hexagonal ZnO (space group P6₃mc), wurtzite phase, under negative hydrostatic pressure by DFT (r2SCAN) -> distance between the Zn-O neighbours that the load stretches most (at 10% mean linear strain) 2.182 Å, distance between the Zn-O neighbours that the load stretches most (at 10.2% mean linear strain) 2.241 Å